DFT results

| crystal | symmetry | case | functional | remark | calculated E_g^dir [eV] | lab value |
|---|---|---|---|---|---|---|
| MgCd2S2Se | Imm2 | (100) surface, 4.1 Å film | hybrid DFT (HSE06) | - | 3.323 | - |
| monoclinic CdGa2SnO6 | C2/c | (001) face, 11.1 Å thick film | DFT (r2SCAN) | - | 1.297 | - |
| GaAlNP | P3m1 | (11-20) surface, 7.0 Å film | WC | - | 1.115 | - |
| monoclinic Hf2Se3Te | Pm | sheet, 1 monolayer | mBEEF | - | 0.393 | - |
| monoclinic BaSbSe2F | P2_1/c | sheet, 1 monolayer | HSE06+D3 | - | 2.211 | - |
| suredaite (PbSnS3) | - | (010) face, 3.9 Å thick film | DFT (LDA) | - | 2.180 | bulk PbSnS3 (orthorhombic, Pnma): band gap 1.05 eV |
| BaIn2Te4 | I422 | (100) surface, 16.9 Å film | hybrid DFT (HSE06) | - | 1.911 | - |
| rhombohedral Mg2Pb3S4Se | R-3m | (11-20) face, 8.0 Å thick film | HSEsol | doubtful: the cells may differ in a second way, such as a distortion that only some of them made, so their differences needn't come from the stated change | 2.369 | - |
| BaHfWN4 | P21/m | - | hybrid DFT (HSE06) | - | 3.060 | - |
| pyrophyllite dehydroxylate (Al2Si4O11) | - | sheet, 2-layer | HSE06+D3 | - | 6.221 | - |
| orthorhombic CsHg2GaSe4 | I222 | (001) face, 13.7 Å thick film | hybrid DFT (HSE06) | - | 2.558 | - |
| Ca4PbTe5 | I4/mmm | - | hybrid DFT (HSE06) | - | 1.750 | - |